DFT results

tetragonal LaIr₄Ge₆(0 0 1) (I-42m), 4.5 Å thick layer
functional: PET-OMat-S (machine-learned potential)
surface energy γ: 1.11 J/m2

Sc₄PdIn₃, film, in (110) orientation,, thickness: approx. 9 Å, indexing: ordered cell, substitution: Tl for outermost In
functional: DFT-HSE06
work function φ: 3.73 eV

monoclinic YbH₂O₂Cl(0 1 0) (P2₁/m), 3.5 Å thick layer
functional: DFT-r2SCAN
work function φ: 6.67 eV

tetragonal NbNi₂Al(1 1 0) (P4/mmm), 9.8 Å thick layer
functional: DFT-HSE06
electronic density of states near the Fermi level (within about 0.2 eV): 0.470 states/eV per atom

cubic In₃Sn (Pm-3m), Cᵢ (q = 0), In-rich limit, 32-atom supercell
functional: DFT-HSE06
remark: doubtful: it includes the strain energy of another functional's geometry
formation energy: 2.94 eV

tetragonal TiNb₄C₄(0 0 1) (I4/m), 4.4 Å thick layer
functional: vdW-DF3-opt1
work function φ: 3.67 eV

rhombohedral ZnPbF₆ (R-3), Ga_Zn, 1/4 substitution
functional: DFT-HSE06
computed width of the largest electronic gap close to EF: 3.249 eV
computed ε(lowest unoccupied) − ε(highest occupied): 0.000 eV

In2Al (Fddd)
functional: DFT-HSE06
electronic density of states near the Fermi level (within about 0.4 eV): 0.397 states/eV per atom

kesterite Cu₂ZnGeS₄, Sc_Zn, 1/5 substitution
functional: DFT (LDA)
remark: doubtful: the moment doesn't fit the electron count, so bands are partly filled on this k-mesh
M_tot per cell: 0.618 μB
maximum local spin moment: 0.143 μB

monoclinic Ni₅S₅O₃ (Cm)
functional: DFT-r2SCAN
electronic density of states near the Fermi level (within about 0.4 eV): 0.554 states/eV per atom

orthorhombic Ta₃Ti₂WRu₆ (Imm2)
functional: DFT-PBEsol
ΔEf: -0.39 eV atom⁻¹

trigonal Pb₅SnS₅Se (P3m1), Bi_Sn, 1/4 substitution
functional: DFT-PBEsol
remark: doubtful
substitution energy: 0.32 eV

triclinic Cu₄Zn₂Sn₂TeS₅Se₂ (P1), close dopant pair
functional: DFT-PBEsol
defect pairing energy (negative when pairing is favourable): 0.052 eV

orthorhombic Sr₂Si
functional: LAK
computed width of the largest electronic gap close to EF: 0.768 eV
computed ε(lowest unoccupied) − ε(highest occupied): 0.768 eV

hexagonal HfCo₂Ga (P6₃/mmc)
functional: TM
electronic density of states near the Fermi level (within about 0.4 eV): 1.173 states/eV per atom

orthorhombic Pd₄Ni₂Ge₂Si(0 1 0) (Amm2), 21.7 Å thick layer
functional: PET-OMat-S (machine-learned potential)
surface energy γ: 1.41 J/m2